{"compound": "orthorhombic LiAuS", "space_group": "Fddd", "method": "rev-vdW-DF2", "E_form [eV/atom]": -0.75}
{"compound": "cubic TmRh₃C", "space_group": "Pm-3m", "method": "r²SCAN", "E_form [eV/atom]": -0.62}